Calculated properties

r2SCAN+rVV10 predicts that the scandium manganese gallium carbide Sc2Mn2Ga2C in C2/m, #12 (remark: doubtful: it includes the strain energy of another functional's geometry) has an E_form of -0.4 eV/atom.
r2SCAN meta-GGA gives a neutral Ca-on-Co antisite in CaCoC2O6 in R-3 (40-atom cell, from the pure elements) a defect formation energy of -4.8 eV.
OFR2 gives the hafnium zirconium gallium silicide Hf2Zr2GaSi in C2, #5 a density of electronic states g(E) within roughly 0.4 eV on either side of the Fermi level of 0.791 states/eV per atom and an E_mix (ref. Zr4GaSi and Hf4GaSi, both I422) of 4.760 meV per atom.
r2SCAN meta-GGA gives a chromium atom occupying an iron lattice site (next to 4 Co, 4 Fe and 4 Pd) in intermetallic Fe5Co2Pd2Ni in P4/mmm, #123 (4% Cr substitution) a density of electronic states g(E) within roughly 0.4 eV on either side of the Fermi level of 0.633 states/eV per atom, a DOS spin polarization near EF of -53.00 %, a net spin magnetization integrated over the cell of 101.7 μ_B and a largest local spin magnetic moment μ_spin of 3.243 μ_B.
HSE06 hybrid DFT gives a bismuth atom occupying a cadmium lattice site (next to 1 S, 1 Se and 2 Te) in Cd4SSe2Te in Pma2, #28 (1/16 substitution) a calculated largest energy gap near the Fermi level of 1.592 eV and a calculated HOMO-LUMO gap of 0.000 eV.
mBEEF gives the hafnium indium gallium nitride Hf6InGaN in P3m1, #156 a mean atomic volume of 18 A^3/atom.
r2SCAN meta-GGA gives SnSi13 in Imm2 a unit cell dimension a of 3.901 angstrom, a b-axis lattice constant of 27.34 angstrom and a c lattice constant of 5.522 angstrom.
MS2 gives AlInN2 in P3m1 a mean atomic volume of 13 A^3/atom.